Simulation summary

[DFT (r2SCAN)] RbBiTi2O6 [C2/c]: Bi quadrupolar coupling constant CQ (absolute value) = 485 MHz, highest-frequency Bi NQR line = 80.6 MHz, Vzz at the Ti nucleus = -3.36 ×10²¹ V/m², electric field gradient asymmetry η at the titanium nucleus = 0.23, Ti quadrupolar coupling constant CQ (absolute value) = 20.1 MHz, highest-frequency Ti NQR line = 4.27 MHz
[DFT (r2SCAN)] LaScNi2Si4 (lanthanum scandium nickel silicide) [Amm2, No. 38]: Sc quadrupolar coupling constant CQ (absolute value) = 4.06 MHz, highest-frequency Sc NQR line = 0.829 MHz
[r2SCAN+rVV10] LaInBr4 (lanthanum indium bromide) [R-3m, No. 166]: In quadrupolar coupling constant CQ (absolute value) = 32.6 MHz, highest-frequency In NQR line = 5.44 MHz
[DFT (r2SCAN)] Co-Ni-Pt compound CoNi2Pt6 [Fmmm, No. 69]: Ni quadrupolar coupling constant CQ (absolute value) = 13.9 MHz, highest-frequency Ni NQR line = 6.95 MHz
[r2SCAN+rVV10] BaInPbH (barium indium lead hydride) [P3m1, No. 156]: In quadrupolar coupling constant CQ (absolute value) = 92.2 MHz, highest-frequency In NQR line = 15.4 MHz, Vzz at the Pb nucleus = -23.6 ×10²¹ V/m², electric field gradient asymmetry η at the lead nucleus = 0.00, Vzz at the H nucleus = 0.31 ×10²¹ V/m², electric field gradient asymmetry η at the hydrogen nucleus = 0.00
[r2SCAN+rVV10] Br2 Cs2 I4 Sn1 [C2/m, No. 12]: Br quadrupolar coupling constant CQ (absolute value) = 273 MHz, highest-frequency Br NQR line = 137 MHz
[DFT (r2SCAN)] Ca-Ag-Ga compound CaAg8Ga4 [I4/mmm, No. 139]: Ga quadrupolar coupling constant CQ (absolute value) = 8.52 MHz, highest-frequency Ga NQR line = 4.45 MHz
[r2SCAN+rVV10] Cs4 H2 S1 [I-42d, No. 122]: H quadrupolar coupling constant CQ (absolute value) = 0.0026 MHz, highest-frequency H NQR line = 0.0023 MHz, Vzz at the S nucleus = 0.58 ×10²¹ V/m², electric field gradient asymmetry η at the sulfur nucleus = 0.00, S quadrupolar coupling constant CQ (absolute value) = 0.980 MHz, highest-frequency S NQR line = 0.490 MHz
[DFT (r2SCAN)] Ca2ZnPtO6 (calcium zinc platinum oxide) [P21/c, No. 14]: Zn quadrupolar coupling constant CQ (absolute value) = 5.33 MHz, highest-frequency Zn NQR line = 1.53 MHz
[DFT (r2SCAN)] BaLaF5 (barium lanthanum fluoride) [C2/c, No. 15]: La quadrupolar coupling constant CQ (absolute value) = 54.7 MHz, highest-frequency La NQR line = 11.7 MHz
[DFT (r2SCAN)] Sr-Ca-Mg compound Sr6Ca12Mg [R-3, No. 148]: Mg quadrupolar coupling constant CQ (absolute value) = 1.55 MHz, highest-frequency Mg NQR line = 0.465 MHz
[DFT (r2SCAN)] NaLi2Rh3O6 [C2/m]: Li quadrupolar coupling constant CQ (absolute value) = 0.041 MHz, highest-frequency Li NQR line = 0.021 MHz
[DFT (r2SCAN)] B1 C4 N4 Rb1 [I41/a, No. 88]: B quadrupolar coupling constant CQ (absolute value) = 0.019 MHz, highest-frequency B NQR line = 0.010 MHz, Vzz at the C nucleus = -4.88 ×10²¹ V/m², electric field gradient asymmetry η at the carbon nucleus = 0.04, Vzz at the N nucleus = -8.76 ×10²¹ V/m², electric field gradient asymmetry η at the nitrogen nucleus = 0.02
[DFT (r2SCAN)] La-Ni-Cu compound LaNi2Cu10 [Fmmm, No. 69]: Ni quadrupolar coupling constant CQ (absolute value) = 13.0 MHz, highest-frequency Ni NQR line = 7.25 MHz
[r2SCAN+rVV10] C10H6ClNO [P21/c, No. 14]: N quadrupolar coupling constant CQ (absolute value) = 4.60 MHz, highest-frequency N NQR line = 3.61 MHz, Vzz at the Cl nucleus = 33.1 ×10²¹ V/m², electric field gradient asymmetry η at the chlorine nucleus = 0.18, Cl quadrupolar coupling constant CQ (absolute value) = 65.3 MHz, highest-frequency Cl NQR line = 32.8 MHz
[DFT (r2SCAN)] Ba1 Bi1 I1 O6 [P312, No. 149]: Bi quadrupolar coupling constant CQ (absolute value) = 150 MHz, highest-frequency Bi NQR line = 25.0 MHz, Vzz at the I nucleus = 2.39 ×10²¹ V/m², electric field gradient asymmetry η at the iodine nucleus = 0.00, I quadrupolar coupling constant CQ (absolute value) = 39.7 MHz, highest-frequency I NQR line = 11.9 MHz
[DFT (r2SCAN)] type IV KGdP4O12: Gd quadrupolar coupling constant CQ (absolute value) = 306 MHz, highest-frequency Gd NQR line = 175 MHz
[DFT (r2SCAN)] TlAg2AlF6 (thallium silver aluminum fluoride) [R-3, No. 148]: Al quadrupolar coupling constant CQ (absolute value) = 0.266 MHz, highest-frequency Al NQR line = 0.080 MHz, Vzz at the F nucleus = 6.19 ×10²¹ V/m², electric field gradient asymmetry η at the fluorine nucleus = 0.43
[DFT (r2SCAN)] ScZrTaO6 (scandium zirconium tantalum oxide) [P42nm, No. 102]: Zr quadrupolar coupling constant CQ (absolute value) = 27.3 MHz, highest-frequency Zr NQR line = 7.84 MHz, Vzz at the Ta nucleus = -15.9 ×10²¹ V/m², electric field gradient asymmetry η at the tantalum nucleus = 0.61, Ta quadrupolar coupling constant CQ (absolute value) = 1220 MHz, highest-frequency Ta NQR line = 251 MHz
[r2SCAN+rVV10] As1 Ba6 Sb2 Te1 [P21/c, No. 14]: As quadrupolar coupling constant CQ (absolute value) = 32.2 MHz, highest-frequency As NQR line = 17.1 MHz, Vzz at the Te nucleus = 6.41 ×10²¹ V/m², electric field gradient asymmetry η at the tellurium nucleus = 0.95
[DFT (r2SCAN)] K2 O8 P2 Zr1 [P-3, No. 147]: Zr quadrupolar coupling constant CQ (absolute value) = 1.20 MHz, highest-frequency Zr NQR line = 0.361 MHz, Vzz at the P nucleus = -2.81 ×10²¹ V/m², electric field gradient asymmetry η at the phosphorus nucleus = 0.00
[r2SCAN+rVV10] RbScI4 [C2/c]: Sc quadrupolar coupling constant CQ (absolute value) = 6.15 MHz, highest-frequency Sc NQR line = 1.31 MHz
[DFT (r2SCAN)] B2 Ge1 Nb5 [I4/mcm, No. 140]: B quadrupolar coupling constant CQ (absolute value) = 0.644 MHz, highest-frequency B NQR line = 0.324 MHz
[DFT (r2SCAN)] NaLaNb4O12 (sodium lanthanum niobium oxide) [I4/mmm, No. 139]: La quadrupolar coupling constant CQ (absolute value) = 7.82 MHz, highest-frequency La NQR line = 1.68 MHz, Vzz at the Nb nucleus = 2.63 ×10²¹ V/m², electric field gradient asymmetry η at the niobium nucleus = 0.14, Nb quadrupolar coupling constant CQ (absolute value) = 20.4 MHz, highest-frequency Nb NQR line = 3.39 MHz